DFT results

crystal & system & theory & remark & oxygen-17 quadrupolar coupling C_Q [MHz] \\
\hline
low-density non-crystalline InGaZnO$_{4}$ (mass density 5.53 g/cm³) & O atom (bonded to 3 In and 1 Zn; 3.67 Å from the defect) at interstitial H (charge -1; as H on metal; nearest metals Zn at 1.7 Å, In at 1.9 Å, Zn at 2.9 Å, In at 2.9 Å and In at 3.4 Å) & HSE06 on r²SCAN geometries & such values missed their lab check; a learned potential made the glass; usually not the lowest form at this charge & -2.18 \\